Simulation summary

vdW-DF2 run on triclinic Au₃GeSb in P1̄, (010) surface, 18.7 Å thick film (remark: doubtful: it includes the strain energy of another functional's geometry) finished: surface energy = 0.26 J/m2
MACE-MPA-0 (machine-learned potential) run on hexagonal Sn₂Al₃CoY₃ in P6̄2m, (101̄0) surface, 18.6 Å thick film finished: surface energy = 0.98 J/m2
DFT (r2SCAN) run on orthorhombic Rh₅Sc₆Ge in Immm, (001) surface, 13.7 Å thick film finished: surface energy = 1.63 J/m2
DFT-LDA run on monoclinic Zn₃Mg₂SSe₄ in Cm, (010) surface, 8.1 Å thick film (remark: doubtful: it includes the strain energy of another functional's geometry) finished: surface energy = 0.54 J/m2